[r2SCAN molecular dynamics] bare m-HfO2(-111) surface, one impact of a neutral 25 eV Ar atom, incident normal to the surface, aimed at a point 0.1 Å from the highest Hf atom, on a line 1.69 Å from O at the top and 0.10 Å from Hf 0.9 Å under the top, slab at 0 K (remark: the total energy wasn't well conserved; one trajectory, not a mean): maximum O recoil energy in the slab = 1.48 eV, maximum Hf recoil energy in the slab = 11.03 eV